Simulation summary

[r2SCAN+rVV10] amorphous SiO2 with 4.1 OH per nm², reaction ethanedithiol → C2H5S2* + H* (by S-H scission, opening one of the surface's Si-O bonds; ethanedithiol = 1,2-ethanedithiol), 1.45 nm² cell (remark: this method missed its lab check on barriers; one patch of a glass that a learned potential made; the slab has a lower form): activation energy from the adsorbed state = 1.46 eV, apparent activation energy relative to the separated reactants = 0.57 eV